r2SCAN+rVV10 run on α-cristobalite SiO2(101) surface with 4.9 single silanol groups/nm², reaction O-WF5* + glycol → O-WF4(OCH2CH2OH)* + HF (co-reactant's ligand exchange; following O-H* + WF6 → O-WF5* + HF; the grafted W is bonded to one O of the surface), 1.63 nm² surface cell finished: length of the new W-O bond in the product = 1.84 Å, length of the new H-O bond in the product = 0.97 Å